Calculated properties

α-cristobalite SiO2(101) surface with 4.9 single silanol groups per nm², band of the O-H stretch of weakly hydrogen-bonded OH bonded to Si (the higher in wavenumber of 2 such; one mode per cell) at the reacting site after the step Mg-O-H* + HfCl4 → Mg-O-HfCl3* + HCl (earlier: MgCp2 binds at O-H and loses Cp as CpH, then H2O replaces the grafted group's Cp with OH, releasing CpH), 1.6 nm² surface cell
functional: rev-vdW-DF2
remark: not checked against measurements; the product may have lower forms
absolute IR intensity A per cell (E-field perpendicular to the surface): 3.8 km/mol